Calculations on PtCoB2 (P21/m) with PBEsol yield a D_calc of 12.43 g/cc, an average nearest-neighbor distance ⟨dNN⟩ of 2.014 angstrom, a lattice parameter a of 4.080 angstrom, a b lattice parameter of 3.180 angstrom, a c lattice constant of 5.718 angstrom and a conventional unit cell angle β of 96.84 degrees.

With PBE, we obtain for Al2GaBSb4 (P3m1, No. 156) a D_calc of 4.750 g/cc, an average nearest-neighbor distance ⟨dNN⟩ of 2.545 angstrom, a lattice parameter a of 4.219 angstrom, a c lattice constant of 14.09 angstrom and a d_avg (Sb site to first-shell neighbours) of 2.599 angstrom.

With PBEsol, we obtain for ZnAg6Cl8 (Fm-3m) a D_calc of 5.213 g/cc, an average nearest-neighbor distance ⟨dNN⟩ of 2.597 angstrom, a lattice parameter a of 10.83 angstrom and an average distance from the Zn site to its 6 nearest neighbors of 2.472 angstrom.

With PBE, we obtain for ZrSiO4 (P2_1, No. 4) a D_calc of 2.885 g/cc, an average nearest-neighbor distance ⟨dNN⟩ of 1.759 angstrom, a lattice parameter a of 5.990 angstrom, a b lattice parameter of 4.251 angstrom, a c lattice constant of 8.288 angstrom and a conventional unit cell angle β of 90.03 degrees. In the lab, ZrSiO4 (phase not stated) shows a density of 4.7 g/cm³.

With PBEsol, we obtain for VTaLi2Se6 (R3, No. 146) a D_calc of 5.879 g/cc, an average nearest-neighbor distance ⟨dNN⟩ of 2.427 angstrom, a lattice parameter a of 6.457 angstrom, a c lattice constant of 16.89 angstrom and a d_avg (Se site to first-shell neighbours) of 2.545 angstrom.

With r²SCAN+rVV10, we obtain for MgGe2TiO5 (P3m1, No. 156) a D_calc of 3.901 g/cc, an average nearest-neighbor distance ⟨dNN⟩ of 1.954 angstrom, a lattice parameter a of 3.074 angstrom and an average distance from the Ti site to its 6 nearest neighbors of 1.997 angstrom.

With PBEsol, we obtain for ZnNi2Si (Fm-3m, No. 225) a D_calc of 7.894 g/cc, an average nearest-neighbor distance ⟨dNN⟩ of 2.433 angstrom, a lattice parameter a of 5.619 angstrom and an average distance from the Si site to its 8 nearest neighbors of 2.433 angstrom.

Calculations on SnPbP2 (R3m, No. 160) with PBE+D3(BJ) yield a D_calc of 5.279 g/cc, an average nearest-neighbor distance ⟨dNN⟩ of 2.561 angstrom, a lattice parameter a of 4.020 angstrom, a c lattice constant of 26.16 angstrom and a d_avg (P site to first-shell neighbours) of 2.614 angstrom.